First-principles data

With r2SCAN+rVV10, we obtain for BaZnBi$_{2}$ (space group I4/mmm) a share of sunlight that a flat surface absorbs of 51 %, a plasmonic quality −ε1/ε2 at 555 nm of 0.00, a reflectance at 555 nm of 37 %, a transmittance of daylight through a film 10 nm thick of 34 % and a contrast of the reflectance between polarisations at 555 nm of 6 points.
With DFT (PBEsol), we obtain for CaPtN (space group P4/mmm) a volume of 16 Å³/atom.